{"compound": "zinc-blende GaP", "space_group": "F-43m", "system": "Ir on Ga's site, charge +2, atom: P with 1 Ir at 2.27 Å and 3 Ga at 2.43 Å, 2.3 Å from the defect", "method": "r2SCAN ΔSCF", "remark": "such values missed their lab check, which had only other elements; one k-point can split like atoms by about 0.3 eV; less sure, as charge may have moved towards the hole", "P 2p core-level binding energy shift from the defect-free crystal [eV]": 1.05, "core-hole screening component of the phosphorus 2p XPS chemical shift vs. the defect-free crystal [eV]": -0.25}
{"compound": "the reaction CH3OH* → CH2OH* + H* on Al/Cu-terminated η2-CuAl(001) (axes b < c < a)", "method": "harmonic transition-state theory on optB88-vdW//rev-vdW-DF2", "remark": "the same calculation in rev-vdW-DF2 missed its lab check on barriers", "log10(kf/s⁻¹) at 200 °C": -2.9, "log10(kf/s⁻¹) at 300 °C": -0.3, "log10(kf/s⁻¹) at 400 °C": 1.5, "log10 of the reverse reaction rate per site in s⁻¹ at unit coverages and 300 °C": -1.8, "log10 γ at 300 °C, γ = reaction probability per gas-surface collision": -7.9}
{"compound": "amorphous-phase Ga2O3", "system": "Ga atom (bonded to 5 O; 3.91 Å from the defect) (the lower in coupling of 2 such) at an O vacancy holding one H (charge +1; as H on metal; the missing O was bonded to 3 Ga; nearest metals Ga at 1.7 Å, Ga at 1.9 Å, Ga at 2.8 Å, Ga at 2.9 Å and Ga at 3.2 Å)", "method": "r²SCAN", "remark": "such values missed their lab check; a learned potential made the glass", "⁷¹Ga C_Q [MHz]": -21.1, "quadrupolar asymmetry parameter ηQ": 0.71}
{"compound": "vitreous Ta3N5", "system": "reaction Ta-N + HBr → Ta-Br + H-N of one molecule with one Ta-N bond, minimum over the sampled bonds of this type", "method": "r2SCAN on r2SCAN+rVV10 geometries", "remark": "the same calculation in r2SCAN+rVV10 missed its lab check on reaction energies; a learned potential made the glass; the search is unsure in glasses with a metal; the attacked bond doesn't fully break", "ΔE_rxn (vs. free molecule + empty glass, negative = favourable) [eV]": -0.12}
{"compound": "Mg-Si co-doped wurtzite GaN with 16.7% Mg and 16.7% Si on the cation sites", "system": "+2% biaxially strained (0001) film, disorder represented by a single Ga32Mg8Si8N48 SQS, concerted polarization flip through the flat-layered hexagonal structure", "method": "r2SCAN+rVV10", "remark": "not checked against measurements", "energy barrier to polarisation reversal, ΔEb [meV per formula unit]": 431.5, "energy offset of the reversed-polarization state from the starting state, without dopant migration [meV per formula unit]": 3.4, "½ΔP on switching, c-axis component [μC/cm²]": 126.7}
{"compound": "2H-molybdenum ditelluride", "system": "Cu-for-Mo substitution, Δμi = 0 for all elements, relative to the elemental phases", "method": "rev-vdW-DF2 with HSE06 band edges", "remark": "not checked against measurements", "formation energy with the Fermi level at midgap [eV]": 3.23, "thermodynamically stable charge state at EF = E_VBM + Eg/2 [e]": 0.00}
{"compound": "amorphous indium-gallium oxide (2:1 In:Ga)", "system": "O atom (bonded to 2 In and 2 Ga; 3.87 Å from the defect) at an O vacancy holding one H (charge -1; as H on metal; the missing O was bonded to 4 In; nearest metals In at 2.1 Å, In at 2.2 Å, In at 2.3 Å, In at 2.4 Å and Ga at 2.7 Å)", "method": "LAK on r2SCAN geometries", "remark": "such values missed their lab check; a learned potential made the glass; it may ionize in a larger cell; metals trap two of the electrons, and in HSE06 such forms are almost never as stable as charge +1", "¹⁷O quadrupolar coupling constant C_Q [MHz]": 3.25}
{"compound": "bare bixbyite Y2O3(111)", "system": "reaction YCl3(CH3CN)2* + 3 H* (on O) → Y vacancy holding 3 H + YCl3(CH3CN)2(g) at a top Y atom (originally bonded to 5 O), 1.94 nm² cell", "method": "RPBE//r2SCAN+rVV10", "remark": "not checked against measurements; a state may be metastable", "ΔE_des of the etch product [eV]": 2.93}
{"compound": "amorphous oxide with a metal composition of In:Ga:Zn = 3:1:1", "system": "metal atom (of those within 4 Å) whose 1s level changes most at interstitial H (charge +1)", "method": "HSE06 on r2SCAN geometries", "remark": "such values missed their lab check; a learned potential made the glass", "average magnitude of C_Q(⁷¹Ga) over 4 such Ga sites [MHz]": 21.7, "⁷¹Ga QCC magnitude (C_Q), min. of 4 sites where the metal is Ga [MHz]": 16.4, "largest magnitude of the ⁷¹Ga quadrupole coupling constant C_Q over 4 sites where the metal is Ga [MHz]": 27.8, "1σ variability of the ⁷¹Ga QCC magnitude (C_Q) among 4 Ga sites [MHz]": 4.7}
{"compound": "bare α-Al2O3(1-102)", "system": "etch step CH3F(g) → CH3 (on 1 O) + F (on 1 Al) (CH3F breaking its C-F bond), 1.22 nm² cell", "method": "HSE06-D3(BJ)//r2SCAN+rVV10", "calculated energy gap Eg of the thin slab with its surface states prior to the reaction [eV]": 5.74, "highest occupied level of the slab relative to the vacuum level before reaction [eV]": -7.38, "slab LUMO energy vs. vacuum before the reaction step [eV]": -1.64, "calculated E_gap (thin slab, incl. surface states, TS) [eV]": 4.10, "calculated post-reaction thin-slab bandgap (products adsorbed, surface states included) [eV]": 5.66}
{"compound": "4H-silicon carbide", "system": "Cd-for-Si substitution, 4H polytype, charge -1, spin 1/2, on the hexagonal site of Si, about C1 symmetry, nucleus: C with 4 Si at 1.87 to 1.89 Å, 6.41 Å from the atom with the most spin", "method": "DD-PBE0 on HSE06 geometries", "isotropic HFCC for ¹³C [MHz]": 6.43, "axial component b of the carbon-13 hyperfine tensor (A∥ = a + 2b) [MHz]": 6.10, "Voronoi atomic spin population ρ [electrons]": 0.051}
{"compound": "Nb(110) surface carrying 9.8 adsorbed fluorine atoms per nm², with no termination before adsorption", "system": "reaction 1/2 F2(g) → F(surface), 0.92 nm² supercell", "method": "r2SCAN+rVV10", "remark": "this method missed its lab check", "avg. reaction energy, zero to current coverage [eV]": -5.14, "mean reaction energy between 6.5 nm⁻² and this coverage [eV]": -5.07}
{"compound": "amorphous oxide with a metal composition of In:Ga:Zn = 1:1:2", "system": "O atom (of a hydroxyl; neighbours Zn at 1.90 Å (which has 4 O), Zn at 2.06 Å (4 O), In at 2.32 Å (6 O); H at 1.008 Å; 1.01 Å from the defect) at interstitial H (charge +1; as a hydroxyl; nearest metals Zn at 2.4 Å, Zn at 2.6 Å, Zn at 2.8 Å, Ga at 2.9 Å and In at 3.0 Å), 1 eV smearing, energy calibration from the experimental ZnO peak position", "method": "LAK with a full core hole on r2SCAN geometries", "remark": "not checked against measurements; a learned potential made the glass; includes a lasting rearrangement of the glass", "peak absorption cross section at the oxygen K edge (1st peak out of 4) [Mb]": 1.06, "O K-edge absorption cross section at the 2nd of 4 peaks [Mb]": 1.34, "photoabsorption cross-section σ at the 3rd of 4 O K-edge peaks [Mb]": 0.56, "O K-edge absorption cross section at the 4th of 4 peaks [Mb]": 0.43}
{"compound": "GaN(0001) with 75% of the surface Ga atoms terminated by NH2 and 25% by NH3, after adsorption of 7.6 HF/nm²", "system": "1.05 nm² supercell", "method": "r2SCAN+rVV10", "remark": "from a provisional projection; the polar slab has an unscreened field", "average ICOHP of the F-Ga bonds for added F coordinated to 1 Ga [eV]": -6.42, "mean BO(F–Ga) by ICOBI, added F bonded to 1 Ga": 0.57}
{"compound": "monoclinic hafnium oxide", "space_group": "P2_1/c", "system": "La-for-Hf substitution adjacent to a Zr-for-Hf substitution, charge +2, spin 3/2, about C1 symmetry, nucleus: Zr with 7 O at 2.05 to 2.19 Å, part of the defect, 7.86 Å from the atom with the most spin", "method": "r2SCAN on HSE06 geometries", "CQ(⁹¹Zr) [MHz]": 11.0, "Voronoi atomic spin population ρ [electrons]": -0.023}
{"compound": "HfOsGe", "space_group": "P-62m", "method": "r²SCAN", "remark": "not checked against measurements; the lattice has imaginary phonons at 295 K in one or more functionals", "SF, summed over both spins [Å⁻²]": 19.1, "average carrier speed at the Fermi level [×10⁵ m/s]": 5.65, "electronic density of states at the Fermi energy, N(EF) [states/(eV atom)]": 0.398}